First-principles data

| Compound | Case | Functional | Remark | Result |
|---|---|---|---|---|
| a-Ga-Zn-O (cation ratio Ga:Zn = 1:5) | Zn atom (bonded to 4 O; 3.46 Å from the defect) at an O vacancy (charge 0; the missing O was bonded to 1 Ga and 3 Zn; nearest metals Zn at 1.4 Å, Zn at 1.8 Å, Zn at 1.9 Å, Ga at 3.0 Å and Zn at 3.4 Å) | LAK on r2SCAN geometries | such values missed their lab check; a learned potential made the glass; includes a lasting rearrangement of the glass | nuclear quadrupole coupling constant C_Q of ⁶⁷Zn 21.2 MHz |
| a-In-Zn-O (cation ratio In:Zn = 1:2) | Zn atom (bonded to 4 O; 2.87 Å from the defect) at interstitial H (charge +1; as a hydroxyl; nearest metals Zn at 2.5 Å, Zn at 2.6 Å, Zn at 2.6 Å, Zn at 2.7 Å and Zn at 2.9 Å) | LAK on r2SCAN geometries | such values missed their lab check; a learned potential made the glass | nuclear quadrupole coupling constant C_Q of ⁶⁷Zn -20.5 MHz |
| amorphous In-Ga-Zn-O (In:Ga:Zn = 2:1:3) | Zn atom (bonded to 4 O; 3.83 Å from the defect) at an O vacancy (charge 0; the missing O was bonded to 1 In and 2 Zn; nearest metals Zn at 1.2 Å, In at 1.8 Å, Zn at 2.5 Å, Zn at 3.3 Å and Zn at 3.3 Å) | HSE06 on r2SCAN geometries | such values missed their lab check; a learned potential made the glass | nuclear quadrupole coupling constant C_Q of ⁶⁷Zn 25.1 MHz |
| a-In-Zn-O (cation ratio In:Zn = 1:5) | Zn atom (bonded to 4 O; 2.44 Å from the defect) at interstitial H (charge +1; as a hydroxyl; nearest metals Zn at 2.2 Å, Zn at 2.4 Å, Zn at 2.4 Å, Zn at 2.7 Å and In at 2.7 Å) | DFT-r2SCAN | such values missed their lab check; a learned potential made the glass; includes a lasting rearrangement of the glass | nuclear quadrupole coupling constant C_Q of ⁶⁷Zn -14.4 MHz; electric field gradient asymmetry parameter 0.73 |
| a-In-Zn-O (cation ratio In:Zn = 1:1) | Zn atom (bonded to 4 O; 3.65 Å from the defect) (the lower in coupling of 2 such) at an O vacancy (charge 0; the missing O was bonded to 1 In and 2 Zn; nearest metals Zn at 1.4 Å, Zn at 1.7 Å, In at 1.9 Å, Zn at 3.4 Å and Zn at 3.5 Å) | LAK on r2SCAN geometries | such values missed their lab check; a learned potential made the glass | nuclear quadrupole coupling constant C_Q of ⁶⁷Zn -14.5 MHz |
| amorphous Ga-Zn oxide (Ga:Zn = 2:1) | Zn atom (bonded to 4 O; 3.09 Å from the defect) at interstitial H (charge -1; as H on metal; nearest metals Zn at 1.6 Å, Ga at 1.8 Å, Ga at 2.9 Å, Zn at 3.1 Å and Zn at 3.2 Å) | HSE06 on r2SCAN geometries | such values missed their lab check; a learned potential made the glass; usually not the lowest form at this charge; the sign means little, as η is near 1 | nuclear quadrupole coupling constant C_Q of ⁶⁷Zn -19.7 MHz |
| a-Ga-Zn-O (cation ratio Ga:Zn = 1:1) | Zn atom (bonded to 4 O; 2.92 Å from the defect) at an O vacancy with one H 4.0 Å away (charge -1; as H on metal; the missing O was bonded to 2 Ga and 2 Zn; the metals nearest to the vacant site are Ga at 1.3 Å, Zn at 1.8 Å, Zn at 2.1 Å, Zn at 3.2 Å and Zn at 3.4 Å) | HSE06 on r2SCAN geometries | such values missed their lab check; a learned potential made the glass; metals trap two of the electrons | nuclear quadrupole coupling constant C_Q of ⁶⁷Zn -30.7 MHz |
| a-Ga-Zn-O (cation ratio Ga:Zn = 1:2) | Zn atom (bonded to 5 O at 2.00 to 2.10 Å), undefected host, quenched structure no. 3 | r2SCAN with semicore states | such values missed their lab check; a learned potential made the glass | nuclear quadrupole coupling constant C_Q of ⁶⁷Zn 20.0 MHz |
| amorphous In-Ga-Zn oxide (In:Ga:Zn = 1:3:6) | Zn atom (bonded to 4 O; 2.54 Å from the defect) at interstitial H (charge -1; as a hydroxyl; nearest metals Ga at 2.5 Å, Zn at 2.5 Å, In at 3.0 Å, In at 3.0 Å and Ga at 3.0 Å) | LAK on r2SCAN geometries | such values missed their lab check; a learned potential made the glass; it may ionize in a larger cell; metals trap two of the electrons, and in HSE06 such forms are almost never as stable as charge +1 | nuclear quadrupole coupling constant C_Q of ⁶⁷Zn -23.4 MHz |
| amorphous In-Ga-Zn-O (In:Ga:Zn = 2:1:1) | Zn atom (bonded to 4 O; to 5 O without the defect; 2.14 Å from the defect) at an O vacancy (charge 0; the missing O was bonded to 3 In and 1 Zn; nearest metals In at 1.8 Å, Zn at 2.1 Å, In at 2.3 Å, In at 2.3 Å and Ga at 3.3 Å) | HSE06 on r2SCAN geometries | such values missed their lab check; a learned potential made the glass | nuclear quadrupole coupling constant C_Q of ⁶⁷Zn 42.3 MHz |
| amorphous In-Ga-Zn-O (In:Ga:Zn = 1:1:2) | Zn atom (neighbours O at 1.86, 1.86 and 1.87 Å; nearest metal Zn at 2.93 Å; 2.38 Å from the defect) at an O vacancy (charge +2; the missing O was bonded to 1 Ga and 2 Zn; nearest metals Zn at 2.4 Å, Zn at 2.5 Å, Ga at 3.0 Å, Zn at 3.1 Å and Ga at 3.3 Å) | DFT-r2SCAN | such values missed their lab check; a learned potential made the glass | nuclear quadrupole coupling constant C_Q of ⁶⁷Zn 61.5 MHz; electric field gradient asymmetry parameter 0.05 |
| amorphous In-Ga-Zn-O (In:Ga:Zn = 5:1:3) | Zn atom (bonded to 5 O; 2.96 Å from the defect) at interstitial H (charge +1; as a hydroxyl; nearest metals Ga at 2.3 Å, In at 2.5 Å, Ga at 2.8 Å, In at 2.9 Å and Zn at 3.0 Å) | LAK on r2SCAN geometries | such values missed their lab check; a learned potential made the glass; includes a lasting rearrangement of the glass | nuclear quadrupole coupling constant C_Q of ⁶⁷Zn -22.5 MHz |